First-principles data

monoclinic F3N3Tc2 (C2) | rev-vdW-DF2 | volume: 12.5 Å³/atom
monoclinic Ge3N8Si3 (C2), biaxial ε∥ = +3%, (001) plane | PBEsol | volume: 10.9 Å³/atom
MgCdSTe (P3m1), +1% biaxial strain in the (0001) plane | PBE | volume: 30.0 Å³/atom
tetragonal MoO6W (P4/nmm), biaxial ε∥ = -0.5%, (001) plane | PBE | volume: 14.4 Å³/atom